Computed values

Compound; Theory; GB segregation energy E_seg per defect [eV]; Interfacial energy of the grain boundary [J/m^2]; Excess free volume [Å]; GB resistance-area product (RA) [fΩ m²]
a Σ13(510) grain boundary in Cu with C in hole 1 and C for its roomy atom; r²SCAN (relaxing); -1.19; -0.224; 0.822; 0.6795
Ru(10-11) GB with S_i at site 1 and S_Ru at the small-volume site; r²SCAN (relaxing); -1.25; -2.44; 2.13; 1.304